First-principles data

Crystal  Space group  System  Functional  Result
Ru2GeSi  P21  -  MACE-MPA-0 (machine-learned potential)  frequency of the lowest Γ-point optical mode (negative values denote imaginary frequencies) 122.1 cm-1
BaZnF4  Cmc21  +1% strain along [100], no Poisson relaxation  r2SCAN  nearest-neighbor distance averaged over all atoms 2.111 Å; smallest first-neighbour distance of barium 2.645 Å; distance from Ba to its farthest first-shell neighbor 3.008 Å